First-principles data

We ran hybrid DFT (HSE06) on Al3Pt2 (P-3m1) and found that its volume per atom is 15.9 A^3/atom. When Ga4Al2InP4Sb3 (Cm) is calculated with hybrid DFT (HSE06), the average nearest-neighbor distance around Ga (CN = 4) is 2.511 Å and the average nearest-neighbor distance around Al (CN = 4) is 2.479 Å. When Ti4MoC5 (I4/m) is calculated with PET-OMAD-S (machine-learned potential), the min. optical phonon freq. at Γ (imag. as negative) is 210.5 cm^-1. We ran DFT (r2SCAN) on InSb2Se (P-1) and found that its calculated bandgap energy is 0.86 eV. We ran DFT (r2SCAN) on InZnZr2 (Pmmm) and found that its electron-phonon coupling constant λ is 0.397 and its electron MFP at 300 K is 5.170 nm. When PtSnTiS6 (P3m1) (+1.8% shear strain between [1-100] and [11-20]) is calculated with optB88-vdW (remark: doubtful: the cells may differ in a second way, such as a distortion that only some of them made, so their differences needn't come from the stated change), the calculated bandgap energy is 0.23 eV. We ran RS-DDH on AuIrS2 (R-3m) (+1% uniaxial strain along [0001]) and found that its calculated direct band gap is 2.055 eV. When 6H-SiC (P6_3mc) (+1% biaxial strain in the (10-10) plane, other dimensions held) is calculated with DFT (r2SCAN), the min. optical phonon freq. at Γ (imag. as negative) is 145.7 cm^-1, the average high-frequency dielectric constant is 6.663 and the n_avg (long-wavelength limit, mean over directions) is 2.581. In experiments on unstrained SiC (6H, P63mc), the electronic permittivity is 6.52 and the refractive index is 2.8 (at 400 nm). We ran DFT (PBEsol) on BaPdZn2Si (I4mm) and found that its DOS within ~0.2 eV of EF is 0.463 states/eV per atom, its GH is 26.58 GPa, its Hill Young's modulus EH is 71.19 GPa, its single-crystal elastic constant C11 is 118.8 GPa, its single-crystal elastic constant C12 is 30.66 GPa and its single-crystal elastic constant C13 is 64.52 GPa. When CsK2TlCl4 (P2/m) is calculated with hybrid DFT (HSE06), the volume per atom is 35.4 A^3/atom. When KIF2 (P63/mmc) is calculated with DFT (PBEsol) (remark: without LO-TO splitting), the highest optical phonon frequency at Γ is 468 cm^-1. When Al4Ir6VTa (I4/mmm) is calculated with r2SCAN+D3(BJ)-ATM, the heat of formation is -0.92 eV/atom. When AlB2PAs2 (Imm2) is calculated with DFT (r2SCAN) (remark: without LO-TO splitting), the highest optical phonon frequency at Γ is 703 cm^-1. We ran EAM (force field) on L10 FeNi (+1.5% biaxial strain in the (110) plane) and found that its min. optical phonon freq. at Γ (imag. as negative) is 288.7 cm^-1. When ZrSe2S6 (C2/m) is calculated with r2SCAN+D3(BJ), the average distance from the Se site to its 6 nearest neighbors is 2.512 Å. When Al2AgPdTi2 (P-6m2) is calculated with DFT (r2SCAN), the phonon-limited in-plane resistivity ρab at 300 K is 106.7 μΩ-cm, the phonon-limited electrical resistivity ρc at 300 K is 19.89 μΩ-cm, the electron-phonon coupling constant λ is 0.600 and the electron MFP at 300 K is 2.546 nm. We ran rev-vdW-DF2 on FeAsS4 (C2/m) (remark: not the ground state) and found that its DOS within ~0.2 eV of EF is 0.455 states/eV per atom, its spin polarization near the Fermi level is -92.33 % and its maximum local spin moment is 1.017 Bohr magnetons. We ran DFT (r2SCAN) on Ca4BaTe5 (C2/m) (-4.5% biaxial strain in the (001) plane) and found that its E(ε) − E(0) is 37.11 meV per atom and its half-trace of the in-plane stress tensor (compression negative) is -4.009 GPa. When tetra-auricupride (CuAu) (-2.4% uniaxial strain along [001]) is calculated with GW (G₀W₀@PBE), the DOS within ~0.2 eV of EF is 0.312 states/eV per atom. When AgBaPO4 (I-4) is calculated with r2SCAN+D3(BJ), the heat of formation is -2.30 eV/atom. We ran DFT (PBEsol) on ZrGe2O6 (Cm) and found that its low-frequency dielectric constant is 32.5. We ran hybrid DFT (HSE06) on GaKSe2 (I4/mcm) and found that its heat of formation is -1.06 eV/atom. We ran MACE-MPA-0 (machine-learned potential) on Cu4HgHf (F-43m) and found that its incompressibility is 131 GPa. We ran DFT (PBEsol) on MgAu2SrGe (Imm2) and found that its DOS within ~0.2 eV of EF is 0.466 states/eV per atom, its GH is 22.81 GPa, its Hill Young's modulus EH is 61.74 GPa, its Drude plasma energy ħω_p averaged over directions is 5.192 eV, its direction-averaged ρλ is 13.17 10⁻¹⁶ Ω m² and its Poisson's ratio νH in the Hill approximation is 0.353.